Computed values

crystal  space group  case  functional  remark  result
PoO2  Fm-3m  F on O's site, in the growth that favours it most  r2SCAN with HSE06 band edges  -  defect formation energy of the +1 charge state for E_F at the valence band edge -1.84 eV; defect formation energy of the 0 charge state for E_F at the valence band edge 0.74 eV; defect formation energy of the -1 charge state for E_F at the valence band edge 3.63 eV
cubic gallium nitride  -  Sn_{Ga}  DD-RSH-CAM  -  transition level ε(+/0) measured from the VBM 3.40 eV; transition level ε(+/0) measured down from the CBM 0.03 eV
scheelite-type calcium molybdate  -  Mo_{i}  DFT-HSE06  -  zero-phonon line energy E_ZPL for capture of an electron by the defect with charge +3 2.90 eV; reorganization energy for electron capture by the q = +3 defect 1.12 eV; ⟨ħω⟩ (e⁻ capture, initial q = +3) 53 meV; lower limit on the Huang–Rhys factor for electron capture by a center of charge +3 21.3; classical barrier for nonradiative electron capture in the +3 charge state 0.71 eV; peak emission energy E_em for electron capture at charge +3 (if radiative) 1.78 eV
C8H6Br2CdN4  Cmcm  -  r2SCAN+rVV10  -  distance between the nearest carbon and hydrogen atoms 1.08 angstrom; distance between the nearest carbon and nitrogen atoms 1.33 angstrom; d_NN(N–N) 1.33 angstrom; d_NN(C–C) 1.39 angstrom; distance between the nearest cadmium and nitrogen atoms 2.36 angstrom; distance between the nearest cadmium and bromine atoms 2.73 angstrom
ScPt2In  Fm-3m, No. 225  (100) slab, terminated by ScIn over 2 Pt and, on the other side, terminated by 2 Pt over ScIn  DFT-r2SCAN  -  mean E_surf 1.69 J/m2; mean tensile surface stress averaged over in-plane directions 1.9 N/m
double perovskite Sr2SmSbO6  -  F_{O}, atomic position 4e: 0.18, 0.03, 0.27  r2SCAN with HSE06 band edges  -  emission FWHM at room temperature for hole capture in charge state -1 0.75 eV
defect chalcopyrite zinc gallium selenide  I-4, No. 82  Mg_{Ga}, Wyckoff 2c, x = 0, y = 0.5, z = 0.25  r2SCAN with HSE06 band edges  further charges may be stable  transition level ε(0/-) measured from the VBM 0.51 eV; transition level ε(0/-) measured down from the CBM 2.00 eV
BaGa4O7  P63/m  (0001) surface, ending in Ga over 3 O, from the bulk band edges  DFT-HSE06  -  ionization potential (IP) 7.8 eV
CaAu5Zn  I-4m2, No. 119  (101) slab, terminated by half a plane of Ca over Au  DFT-r2SCAN  -  work function φ 3.5 eV
MgTa2O6 (magnesium tantalate)  Pbcn, No. 60  F_{O}, crystallographic site 8d, x/a = 0.08, y/b = 0.12, z/c = 0.59  r2SCAN with HSE06 band edges  -  number of unpaired electrons in the +1 charge state 0.00; number of unpaired electrons in the 0 charge state 1; number of unpaired electrons in the -1 charge state 0.00
NiIr  I41/amd, No. 141  (112) slab, terminated by NiIr over NiIr  DFT-r2SCAN  -  work function φ 5.3 eV
BaAg2S2  P-3m1  interstitial H  DFT-HSE06  -  transition level ε(+/-) measured from the VBM 1.51 eV; transition level ε(+/-) measured down from the CBM 0.45 eV